Simulation summary

Within MACE-MPA-0 (machine-learned potential), TaNb3AsBi3 (space group Pmm2) (+1.2% uniaxial strain along [010]) is found to have a V/N of 22 Å³/atom.
Within DFT (LDA), LaMgGa2Al (space group I-4m2) is found to have a V/N of 20 Å³/atom.
Within revTPSS, MgScTi (space group P3m1) is found to have a V/N of 21 Å³/atom.
Within DFT (PBEsol), orthorhombic TiNb2C3 (space group Immm) is found to have a V/N of 11 Å³/atom.
Within PBEsol+U, CaAg3Ga (space group I4mm) is found to have a V/N of 20 Å³/atom.
Within DFT (PBEsol), hexagonal NiScGe (space group P6_3mc) is found to have a V/N of 15 Å³/atom.
RbKPdBr4 (space group Pmmm) (at 3 GPa) was studied in DFT (PBEsol), where its V/N equals 29 Å³/atom.
Within mBEEF, HfTaNbC2 (space group C2) is found to have a V/N of 13 Å³/atom.
Within DFT (PBEsol), tetragonal CuCoY2C (space group P4/mmm) is found to have a V/N of 17 Å³/atom.
rhombohedral ordered SnS0.2Se0.4Te0.4 (space group R3m) was studied in DFT (r2SCAN), where its V/N equals 29 Å³/atom.
Within DFT (PBEsol), tetragonal In2AuPd (space group P4/mmm) is found to have a V/N of 18 Å³/atom.
BaCuAs2 (space group Cmcm) was studied in DFT (PBEsol), where its V/N equals 22 Å³/atom.
Ga2AlBP4 (space group I-42m) was studied in DFT (LDA), where its V/N equals 17 Å³/atom.
orthorhombic Al4CuPtSc2 (space group Amm2) was studied in PET-MAD-S 1.6 (machine-learned potential), where its V/N equals 17 Å³/atom.
monoclinic PtHfSrBaO6 (space group Cm) was studied in DFT (r2SCAN), where its V/N equals 13 Å³/atom.
Within DFT (r2SCAN), trigonal AgYSe2 (space group P3m1) is found to have a V/N of 26 Å³/atom.
Within DFT (r2SCAN), tetragonal Pt2MnSc (space group I4/mmm) is found to have a V/N of 16 Å³/atom.
Within DFT (PBEsol), triclinic Au2InAsS4 (space group P1) (under 6 GPa) is found to have a V/N of 19 Å³/atom.
Within DFT (PBEsol), SrCu2S2 (space group P-3m1) is found to have a V/N of 18 Å³/atom.
rhombohedral GeC (germanium carbide) (space group R-3m) (-1.5% (10-10) biaxial strain) was studied in DFT (r2SCAN), where its V/N equals 12 Å³/atom.
ZnPt2In (space group Pmm2) (+1% biaxial strain in the (010) plane) was studied in MACE-MPA-0 (machine-learned potential), where its V/N equals 17 Å³/atom.
GaAl2P3 (space group I-4m2) (+2% biaxial strain in the (001) plane) was studied in MS-B86bl, where its V/N equals 21 Å³/atom.
Within PET-OMat-S (machine-learned potential), rhombohedral ordered In0.2Ga0.8P0.4As0.6 (space group R3m) is found to have a V/N of 24 Å³/atom.
LaScCu2O2Te2 (space group P4mm) was studied in DFT (PBEsol), where its V/N equals 18 Å³/atom.
tetragonal AlZn2 (space group I4/mmm) was studied in hybrid DFT (HSE06), where its V/N equals 16 Å³/atom.
tetragonal MgCu2Cl4 (space group P-42m) was studied in MS-B86bl, where its V/N equals 23 Å³/atom.
Ag3VTe4 (space group P-43m) was studied in PET-MAD-S 1.6 (machine-learned potential), where its V/N equals 34 Å³/atom.
triclinic InHgCuTe2S (space group P1) was studied in MACE-MPA-0 (machine-learned potential), where its V/N equals 30 Å³/atom.
Within DFT (PBEsol), orthorhombic Ni4PtMn (space group Cmmm) is found to have a V/N of 12 Å³/atom.
Within r²SCAN+SOC, cubic GaAuYMg (space group F-43m) ([110] axis strained uniaxially by +2%) is found to have a V/N of 20 Å³/atom.
triclinic ordered CaC2N2Se0.5S1.5 (space group P1) was studied in DFT (r2SCAN), where its V/N equals 18 Å³/atom.
Within DFT (LDA), rhombohedral AuCNS (space group R3m) is found to have a V/N of 20 Å³/atom.